Crystal	Space group	Theory	Remark	Enthalpy of formation [eV atom⁻¹]
NbTi₂N₃	Cmmm	LDA	doubtful: it includes the strain energy of another functional's geometry	-1.91